With r2SCAN, we obtain for PbCuO4H4 (P1, No. 1) a density of 5.14 g cm⁻³, a ΔE vs. competing phases of 49 meV/atom and an E_coh of 3.72 eV per atom.
With r²SCAN+rVV10, we obtain for SnCaSrS4 (Ama2, No. 40) a density of 3.44 g cm⁻³, a ΔE vs. competing phases of 57 meV/atom and an E_coh of 4.46 eV per atom.
Calculations on Be3SrLiF9 (R3, No. 146) with r2SCAN yield a density of 2.75 g cm⁻³, a ΔE vs. competing phases of 47 meV/atom and an E_coh of 5.21 eV per atom.
With r²SCAN+rVV10, we obtain for VBeKO4 (P-3m1, No. 164) a density of 2.79 g cm⁻³, a ΔE vs. competing phases of 46 meV/atom and an E_coh of 5.67 eV per atom.
With r2SCAN, we obtain for TiVO3N (C2/m) a density of 3.79 g cm⁻³, a ΔE vs. competing phases of 218 meV/atom and an E_coh of 6.12 eV per atom.
Calculations on (NO2)OsF6 (Cmmm) with r²SCAN+rVV10 yield a density of 4.61 g cm⁻³, a ΔE vs. competing phases of -67 meV/atom and an E_coh of 3.93 eV per atom.
With r2SCAN, we obtain for double perovskite WMgCa2O6 a density of 5.52 g cm⁻³, a ΔE vs. competing phases of -26 meV/atom and an E_coh of 6.10 eV per atom.
Calculations on Ni2O3H (Cmc21, No. 36) with r²SCAN+U yield a density of 5.29 g cm⁻³ and a ΔE vs. competing phases of 31 meV/atom.
Calculations on GdTaVO6 (P21) with r2SCAN yield a density of 7.25 g cm⁻³, a ΔE vs. competing phases of 84 meV/atom and an E_coh of 6.90 eV per atom.
With r2SCAN, we obtain for PbCdCa2 (Fm-3m, No. 225) a density of 5.79 g cm⁻³, a ΔE vs. competing phases of -8 meV/atom, an E_coh of 2.60 eV per atom and a Fermi-level density of states of 0.21 per eV per atom.
With r2SCAN, we obtain for NbAgSe2 (P63mc, No. 186) a density of 7.17 g cm⁻³, an E_coh of 4.25 eV per atom and a Fermi-level density of states of 0.07 per eV per atom.
With r²SCAN+rVV10, we obtain for NiTa2Te3 (C2/m, No. 12) a density of 9.52 g cm⁻³, a ΔE vs. competing phases of 25 meV/atom, an E_coh of 5.23 eV per atom and a Fermi-level density of states of 0.51 per eV per atom.
With r2SCAN, we obtain for Ta3Ni4Be3Si2 (C2/m) a density of 10.18 g cm⁻³, a ΔE vs. competing phases of 144 meV/atom, an E_coh of 5.70 eV per atom and a Fermi-level density of states of 0.61 per eV per atom.
With r2SCAN, we obtain for AlIr2Ca2 (C2/c, No. 15) (non-spin-polarized) a density of 7.83 g cm⁻³, an E_coh of 5.08 eV per atom and a Fermi-level density of states of 0.48 per eV per atom.
With r2SCAN, we obtain for Rh6MgSb4 (P-6m2, No. 187) a density of 9.60 g cm⁻³, an E_coh of 4.50 eV per atom and a Fermi-level density of states of 0.48 per eV per atom.
Calculations on Hg10Te9 (P3m1, No. 156) with r2SCAN yield a density of 7.58 g cm⁻³, a ΔE vs. competing phases of 19 meV/atom, an E_coh of 1.49 eV per atom and a Fermi-level density of states of 0.002 per eV per atom.